DFT results

With DFT (r2SCAN), we obtain for Ba₂HfSbO₆ (Cmmm) a heat of formation of -2.90 eV/atom.
With r²SCAN+rVV10, we obtain for TiTa₆W (Pm-3) an average volume per atom of 17.7 Å³/atom.
Calculations on LiBC2 (Cmcm) with DFT (r2SCAN) yield an average volume per atom of 8.2 Å³/atom.
With r²SCAN, of the electrons alone, at long wavelengths, we obtain for GaPO₄ (gallium phosphate) (Imma) a refr. index of 1.667 and an optical anisotropy Δn of 0.057. Experimentally, GaPO4 (cristobalite type) has a refractive index of 1.56 (at 589 nm).
With DD-r²SCANH with spin-orbit coupling, we obtain for Ag₂HgSI₂ (Cmc2₁) a calculated VBM–CBM gap of 2.75 eV.
Calculations on KBaIrH₆ (F-43m) with DFT (r2SCAN) yield a net magnetization of 0.00 μ_B/atom.
Calculations on Sr₂ScAsO₆ (Fm-3m) with DFT (r2SCAN) yield a density ρ of 5.45 g/cc, an energy relative to competing phases of 28 meV/atom and a cohesive energy of 5.64 eV/atom.
With DFT-PBEsol, we obtain for CoGe₂ (cobalt digermanide) (Fm-3m) a bulk resistivity at room temperature of 18.0 μΩ cm. Experiment gives CoGe2 (phase not stated) a resistivity of 35 μΩ cm.
With DFT (r2SCAN), we obtain for Sr₄InGe₃ (Pmm2) a signed spin polarisation of the current (majority +, minority −) of 0.0 %.
Calculations on Ca₂In₃Al (P3m1) with DFT (r2SCAN) yield a calculated VBM–CBM gap of 0.00 eV.
Calculations on AuO₂ (gold dioxide) (P4₂/mnm) with DFT-PBEsol yield a density ρ of 10.81 g/cc and an electronic DOS g(E_F) of 0.29 per eV per atom.
With r²SCAN+rVV10, we obtain for Ba₂PCl (R-3m) a hole effective mass in the heaviest direction of 11.15 m0, an energy separation between the highest and second-highest valence bands at the VBM k-point of 0.09 eV, a smallest splitting between the lowest and next conduction bands near the conduction band minimum of 2.29 eV, a smallest energy separation to the next band among states near the valence band maximum of 0.00 eV and a limited electron density-of-states effective mass of 1.14 m0.
With r²SCAN+rVV10, we obtain for K₃AgCl₄ (R3m) an average volume per atom of 29.2 Å³/atom.
With DFT (r2SCAN), we obtain for LaRuSn (Pnma) a net magnetization of 0.00 μ_B/atom.
With Boltzmann equation in PET-MAD (on a structure that the potential relaxed and DFT didn't), we obtain for ZrBrCl (P-6m2) (temperature: 300) a phonon mean-free-path at a normalised accumulated thermal conductivity of 0.5 at 300 K (Peierls–Boltzmann equation, ML interatomic potential) of 69.9 nm.
With at 0 K, r²SCAN, we obtain for TlZn₂(BO₃)Br₂ (R3) a largest component of the clamped Pockels tensor of 12.63 pm/V, a constant-strain EO figure of merit n³r in the most favorable direction of 66.0 pm/V and a max. n³r^S/ε (ε parallel to the field) of 9.49 pm/V.
Calculations on YCo₂B₂ (I4/mmm) with r²SCAN+rVV10 yield a net magnetization of 0.00 μ_B/atom.
With r²SCAN+rVV10, we obtain for AgGaSiTe₄ (I-4) a calculated smallest direct band-gap energy E_g,dir of 0.52 eV.
With r²SCAN, averaged at 300 K, we obtain for MgGeN₂ (magnesium germanium nitride) (I-42d) a mean hole effective mass m_h* of 1.15 m0.
With DFT (r2SCAN), we obtain for Na₃AgO (Pm-3m) a heat of formation of -0.72 eV/atom.
With r²SCAN+rVV10, we obtain for AuCu3-type LaBi₃ a density ρ of 10.32 g/cc, an energy relative to competing phases of 20 meV/atom, a cohesive energy of 3.60 eV/atom and an electronic DOS g(E_F) of 0.54 per eV per atom.
Calculations on MnInGaO4 (R3m) with DFT (r2SCAN) yield a net magnetization of 0.00 μ_B/atom.
Calculations on Na₇CdBC₅₇ (P1) with DFT (r2SCAN) yield a heat of formation of 0.02 eV/atom.
Calculations on ZrNI (zirconium nitride iodide) (Ama2) with r²SCAN+rVV10 yield a lowest optic-mode frequency ω_opt,min of -27 1/cm and a highest optical phonon frequency for q → 0 including the nonanalytic term of 665 1/cm.